Calculated properties

Within HSE06 hybrid DFT, MgAs2O6 in No. 15 is found to have a magnetization M of 0.00 μ_B/atom.
Within HSEsol, Ga2SeS in P63mc is found to have a magnetization M of 0.00 μ_B/atom.
Within PBE0, GaNbGe in No. 63 is found to have a magnetization M of 0.00 μ_B/atom.
Within r2SCAN meta-GGA, Rh7AsP3 in No. 129 is found to have a magnetization M of 0.00 μ_B/atom.
Within r2SCAN meta-GGA, Mo6KSe2S10 in No. 2 is found to have a magnetization M of 0.00 μ_B/atom.
Nb2LiS4 in No. 12 was studied in r2SCAN+rVV10 (remark: the magnetic order is undecided), where its magnetization M equals 0.00 μ_B/atom.
Within r2SCAN+rVV10, Rh2SnAs in P21 is found to have a magnetization M of 0.00 μ_B/atom.
TlTi11Ge11TaO48 in Amm2 was studied in r2SCAN meta-GGA, where its magnetization M equals 0.00 μ_B/atom.
Pa3RbO8 in No. 166 was studied in r2SCAN+rVV10, where its magnetization M equals 0.00 μ_B/atom.
Within r2SCAN meta-GGA, orthorhombic perovskite CrCaO3 is found to have a magnetization M of 0.00 μ_B/atom.
Within r2SCAN meta-GGA, TiAlLaBaO6 in No. 47 is found to have a magnetization M of 0.00 μ_B/atom.
Within r2SCAN meta-GGA, LaIrSe3 in Pnma is found to have a magnetization M of 0.00 μ_B/atom.
In5Pt3 in No. 87 was studied in r2SCAN meta-GGA, where its magnetization M equals 0.00 μ_B/atom.
Co5MnHf2B2 in No. 127 was studied in r2SCAN meta-GGA (remark: the magnetic order is undecided), where its magnetization M equals 0.55 μ_B/atom.
ZrAg3O6 in No. 148 was studied in r2SCAN meta-GGA (remark: the magnetic order is undecided), where its magnetization M equals 0.05 μ_B/atom.
Ti8Rb3N12 in No. 164 was studied in r2SCAN meta-GGA, where its magnetization M equals 0.00 μ_B/atom.